Calculated properties

With transition-state theory on rev-vdW-DF2//r2SCAN+rVV10, we obtain for the reaction O-H* + ZrCl4 → O-ZrCl3* + HCl at a full inhibitor layer of butanethiol (bound by BuSH + OH* → C4H9S* + H2O; 3.3 per nm²) on a-HfO₂ with a surface OH coverage of 6.7 per nm² (at a gas pressure of 10 Pa, in a 1.19 nm² simulation cell) (remark: not checked against measurements; from a constrained structure, not a true saddle; one patch of a glass that a learned potential made; the separated products may be too high; with estimated vibrations) a log10 of the net turnover frequency in s⁻¹ at 150 °C, neglecting competing reactions of 4.0, a log10 of the net turnover frequency in s⁻¹ at 250 °C, neglecting competing reactions of 3.5 and a log10 of the net turnover frequency in s⁻¹ at 350 °C, neglecting competing reactions of 2.7.

With transition-state theory on r2SCAN+rVV10, we obtain for tricarbonyl(trimethylenemethane)ruthenium adsorbed on a full inhibitor layer of pinacolborane (bound by HBpin + H* → BC6H12O2* + H2; 1.7 per nm²) on amorphous Si₃N₄, surface groups: 4.3 NH₂/nm² + 4.3 NH/nm² (1.16 nm² surface unit cell) (remark: not checked against measurements; one patch of a glass that a learned potential made; the slab has a lower form; with estimated vibrations) a log10 of the rate coefficient for molecular desorption in s⁻¹ at 150 °C of 12.2.

Calculations on the reaction Ru(tmm)(CO)3 → Ru(tmm)(CO)2* + CO* (Ru(tmm)(CO)3 = tricarbonyl(trimethylenemethane)ruthenium) at a full inhibitor layer of hexafluoroacetylacetone (enol) (bound by Hhfac → C5HO2F6* + ½ H2; 2.7 per nm²) on bare Cu(111) (1.48 nm² cell, gas at 10 Pa) with transition-state theory on rev-vdW-DF2//r2SCAN+rVV10 (remark: not checked against measurements; a higher saddle may lie on the way; a product has no bond to the surface, and might desorb; from a constrained structure, not a true saddle; the inhibitors move aside, over an unknown barrier; the product can fall back, so it assumes a further step that takes 1 s; with estimated vibrations) yield a log10 of the net turnover frequency in s⁻¹ at 150 °C, neglecting competing reactions of -26.5.

Calculations on the reaction N-H* + Hf(NEtMe)4 → N-Hf(NEtMe)3* + HNEtMe (Hf(NEtMe)4 = tetrakis(ethylmethylamido)hafnium) on (101) surface of α-cristobalite SiO₂ at a coverage of 4.9 NH₂ nm⁻² (at a gas pressure of 10 Pa, in a 1.63 nm² simulation cell) with transition-state theory on ωB97M-V//r2SCAN+rVV10 (remark: r2SCAN+rVV10 missed its lab check on sticking probabilities; the slab has a lower form; the surface is metastable, as it has a lower form) yield an Arrhenius activation energy E_a with the adsorbed state as initial state, T = 250 °C of 0.45 eV, a decadic logarithm of the rate coefficient in s⁻¹ for reaction out of the adsorbed state at 250 °C of 7.9, a log10(k_−1/s⁻¹) for the reverse step at 250 °C of 5.6 and a log10 of the reactive sticking coefficient at 250 °C of -4.6.

Calculations on the reaction Ru(EtCp)(NC4H4) → C11H12NRu* + H* (by C-H scission, with the H going to the surface's N; Ru(EtCp)(NC4H4) = (ethylcyclopentadienyl)(pyrrolyl)ruthenium) on bare TiN(100) slab (at a gas pressure of 10 Pa, in a 1.16 nm² simulation cell) with transition-state theory on optB88-vdW//r2SCAN+rVV10 (remark: r2SCAN+rVV10 missed its lab check on sticking probabilities; a lower, reacted state exists; crowded by its periodic images; the product can fall back, so it assumes a further step that takes 1 s; with estimated vibrations) yield a log10 of the net turnover frequency in s⁻¹ at 150 °C, neglecting competing reactions of -9.3, a log10 of the net turnover frequency in s⁻¹ at 250 °C, neglecting competing reactions of -7.6, a log10 of the net turnover frequency in s⁻¹ at 350 °C, neglecting competing reactions of -7.7 and a log10 of the net turnover frequency in s⁻¹ at 450 °C, neglecting competing reactions of -8.6.

Calculations on the reaction C8H17S* + H2 → OctSH + H* at a full inhibitor layer of 1-octanethiol (bound by OctSH → C8H17S* + ½ H2; 5.7 per nm²) on bare Ru(0001) (1.57 nm² cell, gas at 10 Pa) with transition-state theory on r2SCAN+rVV10 (remark: this method missed its lab check on layers' densities and losses; a lower path may exist) yield a log10(k_−1/s⁻¹) for the reverse step at 250 °C of 11.4 and a log10 of the reactive sticking coefficient at 250 °C of -22.3.

With transition-state theory on optB88-vdW//r2SCAN+rVV10, we obtain for the reaction Mo(NtBu)2(NMe2)2 → Mo(NtBu)2(NMe2)* + NMe2* (Mo(NtBu)2(NMe2)2 = bis(tert-butylimido)bis(dimethylamido)molybdenum) at a full inhibitor layer of butanethiol (bound by BuSH → C4H9S* + ½ H2; 6.1 per nm²), less one molecule per cell, on bare W(110) (1.48 nm² cell, gas at 10 Pa) (remark: not checked against measurements; a surface atom is drawn up, over an unknown barrier; from a constrained structure, not a true saddle; the reference layer relaxed to a lower form; with estimated vibrations) an Arrhenius activation energy E_a with the adsorbed state as initial state, T = 250 °C of 6.40 eV, a decadic logarithm of the rate coefficient in s⁻¹ for reaction out of the adsorbed state at 250 °C of -52.4 and a log10 of the reactive sticking coefficient at 250 °C of -63.1.

With HSE06-D3(BJ)//r2SCAN+rVV10, we obtain for an inhibitor layer of butanethiol (bound by BuSH → C4H9S* + H*, opening a bond of the surface) on Si₀.₅Ge₀.₅(100) with OH on each dimer's Si and H on its Ge, on alternate sides of the row (1.22 nm² surface unit cell) (remark: r2SCAN+rVV10 missed its lab check on layers' densities and losses; this layer may not form) a reaction energy per additional molecule on increasing the coverage from 0 to 0.8 nm⁻² of -0.98 eV.

Calculations on HfCl4 adsorbed on a full inhibitor layer of (dimethylamino)trimethylsilane (bound by SiMe3(NMe2) → SiC5H14N* + ½ H2; 1.9 per nm²) on bare cubic TaN(100), distorted (1.54 nm² surface unit cell) with transition-state theory on optB88-vdW//r2SCAN+rVV10 (remark: not checked against measurements; its electronic state is in doubt; the ideal slab's distortion is peculiar to this cell; with estimated vibrations) yield an Arrhenius activation energy E_a,des for desorption of the intact molecule, T = 250 °C of 2.37 eV, a log10 of the rate coefficient for molecular desorption in s⁻¹ at 150 °C of -10.2, a log10 of the rate coefficient for molecular desorption in s⁻¹ at 250 °C of -4.8 and a log10 of the rate coefficient for molecular desorption in s⁻¹ at 350 °C of -1.2.

Calculations on the reaction [C6H5N]H* + Hf(NMe2)4 → [C6H5N]Hf(NMe2)3* + HNMe2 (Hf(NMe2)4 = tetrakis(dimethylamido)hafnium) at a full inhibitor layer of aniline (bound by aniline → C6H6N* + ½ H2; 3.0 per nm²) on bare Rh(111) (0.99 nm² cell) with optB88-vdW//r2SCAN+rVV10 (remark: not checked against measurements; its electronic state is in doubt; r2SCAN+rVV10's magnetism here may be an artefact) yield a transition-state energy referenced to the reactants at infinite separation of -0.63 eV, a reaction barrier from the adsorbed state of 0.70 eV, an energy of the adsorbed products relative to the separated reactants of -1.36 eV and a ΔE, separated reactants → separated products of -0.63 eV.

Calculations on the reaction Mo(NtBu)2(NMe2)* + H2 → MoH(NtBu)2* + HNMe2 on wurtzite CoO(0001) with 5.7 bridging OH per nm² (a model of cobalt's native oxide), carrying the product of O-H* + Mo(NtBu)2(NMe2)2 → O-Mo(NtBu)2(NMe2)* + HNMe2 (1.40 nm² surface unit cell) with r2SCAN+rVV10 (remark: the reference surface relaxed to a lower form) yield a d_TS(H–N) of the bond formed in the reaction of 1.43 Å, a d_TS(Mo–H) of the bond formed in the reaction of 1.89 Å, a H-H separation in the transition state, bond broken in the reaction of 0.95 Å, a Co–N separation at the saddle point for the bond that breaks of 2.16 Å, a Mo–N separation at the saddle point for the bond that breaks of 2.47 Å and a lower bound on the imaginary frequency along the reaction coordinate at the transition state of 871 1/cm.

With transition-state theory on r2SCAN+rVV10, we obtain for the reaction Ru(tmm)(CO)3 → Ru(tmm)(CO)2* + CO* (Ru(tmm)(CO)3 = tricarbonyl(trimethylenemethane)ruthenium) at a full inhibitor layer of trimethoxy(propyl)silane (bound by Si(nPr)(OMe)3 → SiC6H15O3* + ½ H2; 1.4 per nm²) on clean cobalt (0001) surface (at a gas pressure of 10 Pa, in a 1.47 nm² simulation cell) (remark: not checked against measurements; from a constrained structure, not a true saddle; the inhibitors move aside, over an unknown barrier; the product can fall back, so it assumes a further step that takes 1 s; with estimated vibrations) a log10 of the net turnover frequency in s⁻¹ at 250 °C, neglecting competing reactions of 4.1 and a log10 of the net turnover frequency in s⁻¹ at 350 °C, neglecting competing reactions of 1.6.

Calculations on the reaction [C4H9S]* + Ru(tmm)(CO)3 → [C4H9S]Ru(tmm)(CO)2* + CO (Ru(tmm)(CO)3 = tricarbonyl(trimethylenemethane)ruthenium) at a full inhibitor layer of butanethiol (bound by BuSH → C4H9S* + H*; 4.4 per nm²), less one molecule per cell, on bare Pnma-NiSi(010) (b < a, c) (at a gas pressure of 10 Pa, in a 1.13 nm² simulation cell) with transition-state theory on rev-vdW-DF2//r2SCAN+rVV10 (remark: not checked against measurements; a spectator ligand has slipped on or left its metal; from a constrained structure, not a true saddle; other bonds change too; the product can fall back, so it assumes a further step that takes 1 s; the products lie above the transition state; the reference layer relaxed to a lower form; the slab has a lower form; with estimated vibrations) yield a log10 of the net turnover frequency in s⁻¹ at 150 °C, neglecting competing reactions of -30.9, a log10 of the net turnover frequency in s⁻¹ at 250 °C, neglecting competing reactions of -27.5 and a log10 of the net turnover frequency in s⁻¹ at 350 °C, neglecting competing reactions of -23.2.

With r2SCAN+rVV10, we obtain for the reaction O-H* + RuCp2 → O-Ru(C5H5)* + CpH (RuCp2 = bis(cyclopentadienyl)ruthenium) on hydroxylated rutile SnO2(110), with 4.7 terminal OH and 4.7 bridging OH per nm² (1.29 nm² cell) (remark: other bonds change too; sensitive to the slab's thickness) a zero-point energy difference between the transition state and the separated reactants of 0.00 eV.

Calculations on the reaction Ge-H* + Si2H6 → Ge-SiH2(SiH3)* + H2 on Ge(100)-(2×1), with one H on each dimer atom (1.28 nm² cell, gas at 10 Pa) with transition-state theory on optB88-vdW//r2SCAN+rVV10 (remark: not checked against measurements; other bonds change too) yield a common logarithm of k_des in s⁻¹ for the volatile product at 250 °C of 12.7.

With transition-state theory on rev-vdW-DF2//r2SCAN+rVV10, we obtain for the reaction [C4H9S]* + Ru(EtCp)2 → EtCp* + [C4H9S]Ru(EtCp) (Ru(EtCp)2 = bis(ethylcyclopentadienyl)ruthenium) at a full inhibitor layer of butanethiol (bound by BuSH + OH* → C4H9S* + H2O; 5.8 per nm²) on hydroxylated hexagonal La₂O₃(0001) slab with a surface OH concentration of 10.0 nm⁻² (at a gas pressure of 10 Pa, in a 1.20 nm² simulation cell) (remark: not checked against measurements; crowded by its periodic images; from a constrained structure, not a true saddle; the final products' energy is unknown; the slab has a lower form; the surface has many forms, and lower ones may exist; with estimated vibrations) a log10 of the net turnover frequency in s⁻¹ at 150 °C, neglecting competing reactions of -125.4, a log10 of the net turnover frequency in s⁻¹ at 250 °C, neglecting competing reactions of -101.7 and a log10 of the net turnover frequency in s⁻¹ at 350 °C, neglecting competing reactions of -85.6.